First-principles data

[rev-vdW-DF2] reaction Al(C2H5)2(Cp)* → Al(C2H5)2* + (Cp)* on Al-terminated D023-ZrAl3(110) (remark: this method missed its lab check; a reactant or product has no intact minimum): activation barrier relative to the adsorbed reactant = 0.51 eV, apparent activation energy relative to the gas-phase reactant = -0.94 eV
[DFT-PBEsol] grain boundary diffusion of S along the Σ5 (210)[001] symmetric tilt grain boundary in fcc Ir (remark: the same calculation in r2SCAN missed its lab check): segregation energy relative to the most stable site in bulk Ir (negative = favourable) = -1.89 eV
[DFT (r2SCAN)] amorphous Ga-Zn oxide (Ga:Zn = 1:1), O atom (neighbours Ga at 1.83 Å (which has 4 O), Ga at 1.86 Å (4 O), Zn at 2.09 Å (3 O); 3.44 Å from the defect) at an O vacancy holding one H (charge 0; as H on metal; the missing O was bonded to 1 Ga and 3 Zn; nearest metals Zn at 1.8 Å, Ga at 1.9 Å, Zn at 1.9 Å, Zn at 2.0 Å and Zn at 3.7 Å) (remark: a learned potential made the glass; it may ionize in a larger cell; this form is never the stable one in HSE06): Ns↑ − Ns↓ in the atom's PAW sphere = 0.010 electrons, p-electron spin moment of the atom within its PAW sphere = 0.036 electrons
[r²SCAN+rVV10] atomic N adsorbed on the clean GaSb(110) surface, coverage 0.63 per nm² (remark: a bond of the surface opens): deformation energy of the surface = 1.61 eV, adsorbate-surface interaction energy relative to the deformed fragments = -5.00 eV, change in nonlocal dispersion energy on adsorption = -0.07 eV, adsorption-induced change in zero-point energy = 0.09 eV, highest harmonic vibrational frequency of the adsorbate = 731 1/cm
[TASK on r²SCAN geometries] GaN:As (P63mc, [As] = 1.2×10²¹ cm⁻³, 2.78% of N sites), periodic array of neutral dopants, at the undoped r2SCAN lattice, no spin-orbit coupling (remark: not checked against measurements): calculated host bandgap before doping = 2.987 eV, calculated energy gap between the highest occupied and lowest unoccupied bands of the doped cell on the k-point mesh = 2.482 eV
[r²SCAN molecular dynamics] amorphous SiO2 with 1.4 free OH per nm², one impact of a neutral 35 eV Ar atom, incident along the normal, on a line that passes 0.34 Å from O 0.6 Å below the top and 1.46 Å from Si 1.2 Å below the top, slab at 0 K (remark: not checked against measurements; one trajectory, not a mean; a learned potential made the glass): relaxed argon depth below the host's highest atom, negative above it, for the atom that stays = 1.0 angstrom, distance from the Ar that stays to the nearest H atom (after relaxing) = 2.57 Å, number of original slab bonds still broken between the remaining atoms after relaxation = 1, count of newly formed bonds among the remaining slab atoms after relaxation = 3
[RPBE//r²SCAN+rVV10] (111) surface of germanium with every outermost atom terminated by a single hydrogen atom, etch step (*Ge)GeH3 + HF(g) + H2O(g) → *GeH + GeH3F(g) + H2O(g) (HF breaking the last Ge-Ge back bond, with H2O as the proton's relay), 1.25 nm² cell (remark: r2SCAN+rVV10 missed its lab check on barriers): ΔE‡ relative to the adsorbed reactants = 1.62 eV, transition-state energy minus the sum of the isolated reactant energies = 1.39 eV, reverse barrier from the adsorbed products = 1.35 eV
[ωB97M-V/SMD//B3LYP-D4] HF-mediated aqueous cleavage, with H3O⁺, of the Si-Si bond of SiF2-Si on a cage edge, in a ten-atom silicon cluster model capped with H mimicking a (100) face, 3 further explicit waters, etchant at 1 mol/L, its parts already together, an alternative to the lowest path found, associative path (remark: this method missed its lab check): activation free energy at 25 °C (largest rise from the reactants or any earlier minimum) = 93.6 kJ mol⁻¹
[RPBE//rev-vdW-DF2] reaction Hf(CH3)Cp2* → HfCp2* + CH3* on Si-terminated HfSi(210) (axes b < c < a) (remark: the top lies below the separated reactants or products): activation barrier relative to the adsorbed reactant = 0.56 eV
[r²SCAN on HSE06 geometries] corundum (aluminium oxide), Os substituting for Al (Os_Al), charge -2, spin 1/2, about C1 symmetry, nucleus: Os with 6 O at 2.08 to 2.39 Å, part of the defect and with the most spin (remark: this charge is never the stable one): N↑ − N↓ in the atom's Voronoi cell = 0.666 electrons
[HSE06 ΔSCF on r²SCAN geometries] amorphous In-Ga oxide (In:Ga = 1:2), O atom (neighbours Ga at 1.84 Å (which has 4 O), In at 2.10 Å (6 O), In at 2.16 Å (5 O); 2.51 Å from the defect) at interstitial H (charge -1; as H on metal; nearest metals In at 1.8 Å, In at 1.9 Å, Ga at 2.6 Å, Ga at 3.0 Å and Ga at 3.1 Å) (remark: not checked against measurements; a learned potential made the glass; usually not the lowest form at this charge; includes a lasting rearrangement of the glass; without the cell's charged background, about 0.2 eV higher per unit of positive charge): ΔEB(O 1s) with respect to the pristine-film O average = -0.33 eV
[rev-vdW-DF2 on r²SCAN+rVV10 geometries] one Pb atom on substrate-free monolayer 1H-MoSe2 with a Mo-centred vacancy including three of its first-shell Se atoms (cut from the top face) (remark: the same calculation in r2SCAN+rVV10 missed its lab check): binding strength at the deepest site, measured from the isolated atom (positive if bound) = 3.03 eV, penetration transition-state energy vs. free atom = -2.06 eV, most favourable site energy, adatom on the perfect sheet taken as zero = -1.95 eV, transition-state energy for passing through the sheet, relative to an adatom on the pristine sheet = -0.98 eV
[DD-PBE0 on HSE06 geometries] monoclinic ZrO2 (space group P21/c), Ca on Zr's site next to Si on Zr's site, charge -1, spin 1/2, about C1 symmetry, nucleus: Ca with 7 O at 2.19 to 2.61 Å, part of the defect, 4.69 Å from the atom with the most spin (remark: this charge is never the stable one; the isotropic part lacks core polarization): a_iso for calcium-43 = -1.17 MHz, anisotropic ⁴³Ca hyperfine constant b (A∥ = a + 2b) = -0.59 MHz
[DFT (r2SCAN)] amorphous In-Ga-Zn-O (In:Ga:Zn = 4:2:3), O atom (bonded to 2 In, 1 Ga and 1 Zn; 3.08 Å from the defect) at an O vacancy with one H 2.2 Å away (charge -1; as H on metal; the missing O was bonded to 1 In, 1 Ga and 2 Zn; the metals nearest to the vacant site are Zn at 1.4 Å, Ga at 1.5 Å, Zn at 2.0 Å, In at 2.4 Å and Zn at 3.4 Å) (remark: such values missed their lab check; a learned potential made the glass; it may ionize in a larger cell; metals trap two of the electrons, and in HSE06 such forms are almost never as stable as charge +1): ¹⁷O quadrupole coupling constant (C_Q) = -2.03 MHz, ηQ = 0.82
[r²SCAN+rVV10] otherwise H-terminated Si(110), loss peak (mostly the Si-H stretch of SiH bonded to three Si; the higher in wavenumber of 2 such) in the infrared difference spectrum (after less before, reacting groups only, field normal to the surface, 20 cm-1 line width) of the step SiH2CH3* → SiH* + CH4(g) (at two bonded surface atoms (Si-SiH2CH3 and Si-H)), 1.3 nm² cell (remark: not checked against measurements; the product may have lower forms): per-cell reduction in infrared intensity IIR, from peak height as a single-line equivalent = 1.8 km/mol
[DD-PBE0 on HSE06 geometries] monoclinic hafnium dioxide, vanadium substituting for Hf, charge +2, spin 1/2, about C1 symmetry, nucleus: Hf with 7 O at 2.02 to 2.21 Å, 2.19 Å from the atom with the most spin (remark: a lower, rearranged state exists): N↑ − N↓ in the atom's Voronoi cell = -0.011 electrons
[DFT (r2SCAN)] indium gallium oxide (amorphous, 1 In per 5 Ga), O atom (bonded to 4 Ga; 2.64 Å from the defect) at interstitial H (charge -1; as H on metal; nearest metals Ga at 1.6 Å, Ga at 2.1 Å, In at 2.9 Å, Ga at 3.0 Å and Ga at 3.0 Å) (remark: such values missed their lab check; a learned potential made the glass; usually not the lowest form at this charge): ¹⁷O quadrupole coupling constant (C_Q) = -1.81 MHz, ηQ = 0.37
[LAK on r²SCAN geometries] amorphous In-Ga-Zn oxide (In:Ga:Zn = 5:1:3), Ga atom (bonded to 5 O; 3.48 Å from the defect) at an O vacancy holding two H (charge 0; as two H on metals; the missing O was bonded to 2 In and 2 Zn; nearest metals In at 2.1 Å, Zn at 2.3 Å, In at 2.4 Å, Zn at 2.6 Å and Zn at 3.7 Å) (remark: such values missed their lab check; a learned potential made the glass): ⁷¹Ga QCC (C_Q) = 9.3 MHz
[rev-vdW-DF2] RuAl(110) slab, Al/Ru-terminated, with adsorbed atomic N: shortest interfacial N–Ru bond, adsorbate N to surface Ru = 1.86 angstrom, shortest interfacial N–Al bond, adsorbate N to surface Al = 2.03 angstrom
[HISS] vacant Si site near the interface between a SiO2 overlayer and Si0.75Ge0.25(110) constrained to the in-plane lattice of Si, 2.6 Å into the Si0.75Ge0.25 from interface 2, at a site bonded to 2 Ge + 2 Si (remark: one site in one model; shallow levels aren't counted; includes a wider rearrangement of the stack): stable charge state q at EF = EV (Si0.75Ge0.25) = 0.00 e, favored charge state under n-type-limit conditions, EF = EC of Si0.75Ge0.25 = -2 e
[HISS] Si dangling bond (backed by two O and one Si) with P in place of the Si near the interface of SiO2 on Si(111), 1.4 Å into the amorphous SiO2 from interface 1 (remark: one site in one model; not checked against measurements): passivation reaction energy (negative if exothermic) exchanging atoms with black P and Si (Fermi level at mid-gap of Si) = 0.72 eV
[rev-vdW-DF2] the reaction SiI2N(C(CH3)(NCH3))(CH3)* → Me-amd* + SiI2* on Co/Si-terminated CoSi2(110), Me-amd: N,N'-dimethylacetamidinate (remark: not checked against measurements; an adsorbate has partly split): surface reaction energy ΔE, each adsorbate in its own cell = -0.20 eV
[rev-vdW-DF2] NH2/H-terminated GaN(10-10) (one NH2 on each surface Ga, one H on each surface N), band of the N-H stretch of weakly hydrogen-bonded NH bonded to three Ga (one mode per cell) at the reacting site before the step N-H* + HfCl4 → N-HfCl3* + HCl, 1.0 nm² cell: average length of the stretching bonds = 1.037 angstrom
[DD-r²SCAN] 3C-silicon carbide, Al–C complex (Al_Si–C_Si), in its lowest form at each charge (remark: not checked against measurements): defect relaxation volume in charge state +1 at EF = E_VBM = -2.7 Å3, relaxation volume for q = +1, EF at the CBM = -3.0 Å3, lowest (most negative or least positive) strain derivative of the formation energy among defect orientations, (001) biaxial tension, charge state +1, Fermi level at the valence band maximum = 47 meV/%, (dE_f/dε_∥)_max over orientations, (001) biaxial strain, tension positive, q = +1, EF = E_VBM = 63 meV/%, dE_f/dε for uniaxial stress ∥ [110] (ε > 0 in tension, q = +1, EF = E_VBM, min. over orientations) = -8 meV/%, upper limit over orientations of the formation energy vs. tensile strain slope, uniaxial stress along [110], charge +1, Fermi energy at the valence band edge = 58 meV/%
[HSE06 on r²SCAN geometries] indium zinc oxide (amorphous, 1 In per 5 Zn), O atom (bonded to 1 In and 3 Zn at 1.94 to 2.15 Å), defect-free, quenched sample 4 (remark: such values missed their lab check; a learned potential made the glass): ¹⁷O quadrupole coupling constant (C_Q) = -3.66 MHz
[optB86b-vdW on r²SCAN geometries] RuSi (ruthenium monosilicide) (space group Pm-3m, no. 221), Au substituting for Ru (Au_Ru), rich limits set by the pure elements or spontaneous vacancies, ignoring other compounds (remark: not checked against measurements; may not be converged with the cell's size): solution energy of Au under Ru-rich conditions, relative to bulk Au = 2.89 eV, solution energy of Au under Si-rich conditions, relative to bulk Au = 2.29 eV
[ωB97X-D3(BJ)] activated complex in the gas-phase protolytic reaction between WF5I and HI that yields WF4I2 and HF, singlet path: breaking W–F bond length = 2.06 angstrom, bond order (Mayer) of the W–F bond undergoing cleavage = 0.60, breaking H–I bond length = 1.74 angstrom, bond order (Mayer) of the H–I bond undergoing cleavage = 0.68, bond-forming W···I distance = 3.07 angstrom, MBO of the forming W–I bond = 0.47
[r²SCAN ΔSCF on r²SCAN+rVV10 geometries] fluorinated ZnO(10-10) (wurtzite) with F at 11.9 per nm², surface F atom (bonded to Zn, and to Ti of the adsorbate; level with the adsorbate-free surface's top heavy atom) beside reacted TiCl4 (split into Cl3Ti (on F, O and Zn) and Cl (on Zn)), coverage 0.75 per nm² (remark: its lab check passed, but had no case like this; the surface is metastable, as it has a lower form; other products may be lower): F 1s binding energy (referenced to the vacuum level of the adsorbate-free surface, calibrated to one measured line) = 692.11 eV
[transition-state theory on r²SCAN+rVV10 with PBEsol's prefactor] a single Pd adatom at a close-packed step of Nb(110) (remark: this method missed its lab check on barriers; the program warned about an electronic state; the slab's magnetism may be an artefact; the prefactor is assumed, and may be tenfold off): step-edge exchange rate per path for adatom descent at 25 °C = 0.19 s⁻¹, step-edge exchange rate per path for adatom descent at 100 °C = 73 s⁻¹, step-edge exchange rate per path for adatom descent at 250 °C = 66000 s⁻¹, step-edge exchange rate per path for adatom descent at 400 °C = 2.9e+06 s⁻¹
[DFT (r2SCAN)] indium gallium oxide (amorphous, 2 In per 1 Ga), In atom (bonded to 6 O at 2.07 to 2.55 Å), defect-free, quenched sample 7 (remark: such values missed their lab check, which had only other elements; a learned potential made the glass): ¹¹⁵In NMR quadrupolar coupling parameter C_Q = -281 MHz, ηQ = 0.54
[DFT-PBEsol] Ni (nickel) (space group Fm-3m, no. 225), freestanding 3-nm-thick (111)-oriented thin film, 15 atomic layers: separation of atomic planes 1 and 2 from the top after relaxation = 1.973 angstrom, separation of atomic planes 2 and 3 from the top after relaxation = 1.999 angstrom, separation of atomic planes 3 and 4 from the top after relaxation = 2.002 angstrom
[RPBE] Ru substituting for Ni at the Σ5 (210)[001] symmetric tilt grain boundary in fluorite NiSi2, one solute atom per 1.30 nm² (remark: not checked against measurements): segregation energy at the most stable site, relative to a substitutional site in bulk NiSi2 (negative = favorable segregation) = -0.24 eV